Computed values

crystal, space group, functional, spin polarization P of the electric current (P < 0 for minority spin) [%], smallest principal plasma frequency [eV], largest principal plasma frequency [eV], electron mean free path–resistivity product λρ_0 [10⁻¹⁶ Ω m²], best-axis resistivity scaling figure of merit ρ0 × λ [10⁻¹⁶ Ω m²], (ρλ)_max (worst axis) [10⁻¹⁶ Ω m²]
Mg2SnN, P63/mmc, r²SCAN, 0.00, 1.88, 7.37, 15.4, 11.2, 65.1